We ran DFT (PBE) on YPt in Pm-3m and found that its theoretical E_gap is 0.00 eV. When ThTeF2 in Pmmn is calculated with an optimally tuned hybrid with spin-orbit coupling, the theoretical E_gap is 2.16 eV. We ran hybrid DFT (HSE06) on monoclinic PbTi₂SnO₆ in C2/m and found that its theoretical E_gap is 2.68 eV. We ran DFT (r2SCAN) on orthorhombic TcRhAlSi in Pmma and found that its theoretical E_gap is 0.00 eV.